First-principles data

Crystal; Space group; Case; Functional; Remark; Result
the gas-phase dissociative ionization e⁻ + Mo(CO)3(CNMe) → Mo(CO)3⁺ + CNMe + 2 e⁻; -; CNMe: methyl isocyanide; r2SCAN-D4//ωB97X-D3(BJ); not checked against measurements; thermochemical threshold energy at 0 K 10.10 eV
model Ru native oxide: disordered RuO₂ overlayer on Ru(0001), 3.8 OH per nm²; -; "reaction O-[C3H9Si]* + MoCl5 → O-MoCl4* + [C3H9Si]Cl at a full inhibitor layer of (dimethylamino)trimethylsilane (bound by SiMe3(NMe2) + H* → SiC3H9* + C2H7N; 2.5 per nm²), less one molecule per cell,, lateral cell area 1.57 nm², under 10 Pa of gas"; transition-state theory on rev-vdW-DF2//r2SCAN+rVV10; "not checked against measurements; a surface atom is drawn up, over an unknown barrier; an unconfirmed saddle; its electronic state is in doubt; one patch of a glass that a learned potential made; other bonds change too; with estimated vibrations"; log10 of the rate constant of the reaction from the adsorbed state in s⁻¹ (400 °C) -4.6
Cu; Fm3̄m, no. 225; 1/2[11̄0](111) slip; RPBE on r2SCAN geometries; not checked against measurements; unstable stacking fault energy (also relaxed sideways) 153 mJ/m²
Ta2C; P-3m1; W migration by the interstitial mechanism; optB86b-vdW on r2SCAN geometries; not checked against measurements; "migration barrier (within the (001) plane) 2.69 eV; upper bound on the migration barrier (in all three dimensions) 3.25 eV; solution energy at the highest saddle (against bulk W) 10.56 eV"
fragmentation of adsorbed CH₃C(CH)NCCH₃ into CH₃C(CH)N and CH₃C adspecies on Si-terminated CoSi₂(111); -; -; rev-vdW-DF2; -; "N-C distance in the transition state (breaking bond) 2.27 Å; magnitude of the transition state's imaginary frequency (rigid slab) 194 cm-1; net Bader charge on the adsorbate in the transition state -2.21 e; zero-point correction to the forward barrier -0.07 eV"
perovskite-phase CaTiO₃; -; (001)-oriented film under -2% biaxial strain, space group Pm; r2SCAN+rVV10; not checked against measurements; "share of O in the valence band edge 0.94; share of Ti in the conduction band edge 0.93; share of O in the conduction band edge 0.05"
elementary reaction TaNBr₄* + H* → TaNBr₃* + HBr* on ε-TaN(101̄1) with N termination; -; -; harmonic transition-state theory on rev-vdW-DF2; "this method missed its lab check on barriers; close to its periodic image, so may depend on the cell's size; the barrier may be far too high, as the path may not begin at the reactant's lowest pose; only an estimate, as no saddle converged"; "log10 of the forward rate constant in s⁻¹ (200 °C, per site at unit coverages) -22.9; log10 of the forward rate constant in s⁻¹ (300 °C, per site at unit coverages) -16.7; log10 of the forward rate constant in s⁻¹ (400 °C, per site at unit coverages) -12.3; log10 of the backward rate constant in s⁻¹ (300 °C, per site at unit coverages) -5.4"
thermal ALD of Ru on Ru(0001) from Ru(PhEt)(chd), then NH3, then H2; -; doses: 10 Pa for 2 s then 100 Pa for 10 s then 100 Pa for 10 s, with 5 s purges, PhEt: ethylbenzene, chd: 1,3-cyclohexadiene; a mean-field microkinetic model on r2SCAN+rVV10//rev-vdW-DF2 (worse than guessing on published processes); "this model missed its lab check; the model has no sink for the precursor's carbon, so any that stays limits growth; self-limited growth, with solid C favoured"; net Ru growth per cycle (400 °C) 1.2 atoms/nm²
O vacancy in amorphous Ga–Zn–O with a cation ratio Ga:Zn of 1:1; -; structure 2, 162 atoms per cell, E_F = E_C, μ = ½E(O₂); HISS; "a learned potential made the glass; not checked against measurements"; "formation energy at the most stable site (charge +2) 3.57 eV; formation energy at the most stable site (charge 0) 3.52 eV"
amorphous SiO2 with 4.1 OH per nm²; -; reaction O-H* + SiH2Me2 → O-SiHMe2* + H2 (first ligand exchange), 1.45 nm² cell; rev-vdW-DF2//r2SCAN+rVV10; "r2SCAN+rVV10 missed its lab check on barriers; one patch of a glass that a learned potential made"; "activation barrier (from the adsorbed state) 1.49 eV; transition-state energy (relative to the separated reactants) 0.88 eV; reverse barrier (from the adsorbed products) 2.20 eV; overall barrier (largest rise from any state to a later one, desorption included) 1.49 eV"
surface-bound SiF₃I on PtSi (011) in the b < a < c axis setting, Si-terminated; -; -; rev-vdW-DF2; -; "F-Si bond length within the adsorbate 1.58 Å; Si-I bond length within the adsorbate 2.40 Å"
amorphous HfO₂ surface with an OH density of 6.7 nm⁻²; -; "dichlorobis(cyclopentadienyl)hafnium adsorbed on a full inhibitor layer of aniline (bound by aniline + OH* → C6H6N* + H2O; 4.2 per nm²), less one molecule per cell,, 1.19 nm² periodic slab model"; optB88-vdW//r2SCAN+rVV10; "not checked against measurements; one patch of a glass that a learned potential made"; molecular adsorption energy (negative if bound) -1.11 eV
zinc-blende Si₀.₅Ge₀.₅; F4̄3m, no. 216; Ag substituting for Si, atomically ordered alloy, global-minimum geometry for each charge state q; HSE; "the spin is unsure; not checked against measurements"; isotropic principal value of the elastic dipole (positive if it expands the crystal) (charge 0) 4.1 eV
amorphous InGaZnO₄; -; O atom (neighbours Zn at 1.90 Å (which has 3 O), Zn at 2.00 Å (4 O), Zn at 2.01 Å (4 O), In at 2.18 Å (6 O)), defect-free, melt-quenched sample 8, broadened by 1 eV, energy scale aligned to the experimental peak of ZnO; r2SCAN with a full core hole; "such values missed their lab check; a learned potential made the glass"; "onset of the O K-edge absorption (where the cross-section reaches 0.25 Mb) 532.08 eV; centroid of the O K-edge absorption (over 528 to 548 eV) 538.63 eV; peak energy of the O K-edge absorption (1st of 3 peaks) 533.5 eV; peak energy of the O K-edge absorption (2nd of 3 peaks) 537.0 eV; peak energy of the O K-edge absorption (3rd of 3 peaks) 545.8 eV"
polar o-ZrO₂ with 12.5% of the cations replaced by Sb and 3.12% of the O sites left vacant as compensation; -; 0 GPa, Zr₂₈Sb₄O₆₂ quasirandom supercell, single configuration, single domain, 1-axis on the long axis, 3-axis on the polarization vector as defined from cubic fluorite; HSE; "not checked against measurements; uncertain, as one strain is very soft"; "piezoelectric constant d31 -0.2 pm/V; piezoelectric constant d32 -9.7 pm/V; piezoelectric constant d15 -9.6 pm/V; piezoelectric constant d24 2.9 pm/V"
a free-standing (111) film of 4 cation layers cut from polar orthorhombic (Pca21) ZrO2; -; polar axis c, with 1 × (F⁻ added on the positive face and O replaced by F on the negative face) per 46 Å² cell; one-shot HSE06 on r2SCAN+rVV10 orbitals and geometries; not checked against measurements; "surface energy (mean of both faces, relative to the crystal and free HF and H2O at 0 K) 0.7 J/m²; energy relative to the bulk monoclinic (P21/c) phase and free HF and H2O at 0 K 321.3 meV per cation; energy of the crystal that it was cut from relative to the bulk monoclinic (P21/c) phase 62.4 meV per cation; energy change from the bare film (per pair of charges put on the faces, taking up HF and giving off H2O, negative if favorable) -2.819 eV; change in ionisation energy from the bare film (from the bulk band edge, mean of both faces) -0.03 eV"
bare Co(0001); -; "reaction Ru(tmm)(CO)3 → C7H5O3Ru* + H* (by C-H scission; Ru(tmm)(CO)3 = tricarbonyl(trimethylenemethane)ruthenium) at a full inhibitor layer of 3-hexyne (bound by hexyne → C6H9* + ½ H2; 3.4 per nm²), less one molecule per cell,, 1.47 nm² cell"; optB88-vdW//r2SCAN+rVV10; "not checked against measurements; an unconfirmed saddle; the reference layer relaxed to a lower form"; "transition-state energy (relative to the separated reactants) 0.09 eV; activation barrier (from the adsorbed state) 0.80 eV; shift of the transition-state energy by the inhibitor (inhibited less uninhibited surface, each at its best site) 2.06 eV"
bare α-Al2O3(1-102); -; etch step HBr(g) → Br (on 1 Al) + H (on 1 O) (HBr splitting its H-Br bond, starting over Al and O), 1.22 nm² cell; r2SCAN+rVV10; "not checked against measurements; no saddle was found"; activation barrier (from the start of the path) 0.00 eV
4H-SiC; P63mc; B on Si's site next to C on Si's site, 4H polytype, charge +1, C1 symmetry; r²SCAN; "the structure may be metastable in r2SCAN; the structure changed as it relaxed; further local modes may be missing"; "bond length C-C (the shortest at the defect) 1.504 Å; mean distance from B to 3 C neighbours (for the defect's B) 1.636 Å; net spin moment 0 μB"
NH₂/NH-terminated β-Si₃N₄(0001) (6.0 NH₂/nm², 6.0 NH/nm²); -; etch step (*N)2(*NH)SiCl + H2O(g) → (*N)2SiCl(OH)···*NH2 (H2O adding across the Si-N back bond (to *NH)), lateral cell size: 1.50 nm²; rev-vdW-DF2//r2SCAN+rVV10; r2SCAN+rVV10 missed its lab check on barriers; "activation barrier (from the adsorbed state) 1.71 eV; transition-state energy (relative to the separated reactants) 1.32 eV"
ordered Hf₀.₅Zr₀.₅O₂; Pc, no. 7; N substituting for O, polar orthorhombic phase, Hf and Zr in alternate (001) planes, charge +2, spin 1/2, on the O site with 2 Hf and 1 Zr at a mean 2.11 Å, about C1 symmetry, nucleus: O with 1 N at 1.38 Å, 2 Hf at 2.21 to 2.29 Å and 1 Zr at 2.45 Å, 1.38 Å from the atom with the most spin; r2SCAN on HSE06 geometries; in a test radical the isotropic part was over 25% off the all-electron value; "isotropic ¹⁷O hyperfine coupling a -24.0 MHz; axial ¹⁷O hyperfine coupling b (A∥ = a + 2b) -24.5 MHz"
Tl dissolved interstitially in a-SiCN:H with 39% H; -; cell average, taking the minimum-energy configuration from each cell; PBEsol on r2SCAN geometries; "not checked against measurements; the glass is a bond-switching model"; transition level above valence band (+1/0) 2.28 eV
additional ruthenium atom in the amorphous Ta₂O₅ matrix; -; charge state q = +3, electron chemical potential at midgap, average over the cells' most stable sites; r²SCAN; "not checked against measurements; a learned potential made the glass"; "solution energy (against bulk Ru) 0.98 eV; solution energy (against a free Ru atom) -5.29 eV"
clean AlN(101̄0) slab; -; "surface Al atom (bonded to 3 N, and to N of the adsorbate; level with the adsorbate-free surface's top heavy atom; one of 2 alike) beside intact adsorbed SiH(NMe2)3, adsorbed at a surface density of 1.08 × 10¹⁴ per cm²"; r2SCAN+rVV10; at best metastable, as a reacted form is lower; "shortest bond length Al-N 1.80 Å; longest bond length Al-N 1.88 Å; bond length Al-N (to the adsorbate) 2.11 Å"